{"formula": "aqueous hydrolysis of the silicon model compound SiH(SiH3)F-SiH3 at the Si-Si bond", "case": "in neat water with 3 additional explicit waters, associative route", "xc": "ωB97M-V/SMD//B3LYP-D4", "remark": "this method missed its lab check", "E_elec(RC) rel. to isolated reactants [kJ/mol]": -29.5, "ΔE_el(separated reactants → TS1, Si–O formation + 2 H transfers) [kJ/mol]": 19.5, "electronic energy ΔE of the addition intermediate referenced to the free reactants [kJ/mol]": 19.0, "electronic energy of the second transition state relative to the separated reactants (Si-Si breaks and 2 H transfers) [kJ/mol]": 58.9, "electronic energy of the exit-channel complex relative to the separated-reactant asymptote [kJ/mol]": -121.1}
{"formula": "amorphous In-Ga oxide (In:Ga = 1:5)", "case": "Ga atom (with a share of the trapped electrons; neighbours O at 1.92, 1.96, 2.03 and 2.18 Å; nearest metal Ga at 2.48 Å; 4.47 Å from the defect) at interstitial H (charge -1; as a hydroxyl; nearest metals Ga at 2.4 Å, Ga at 2.4 Å, In at 2.5 Å, In at 2.6 Å and Ga at 3.0 Å)", "xc": "LAK ΔSCF on r2SCAN geometries", "remark": "not checked against measurements; a learned potential made the glass; metals trap two of the electrons, and in HSE06 such forms are almost never as stable as charge +1; without the cell's charged background, about 0.2 eV higher per unit of positive charge", "ΔBE(Ga 2p) relative to the Ga mean in the defect-free film [eV]": -0.31}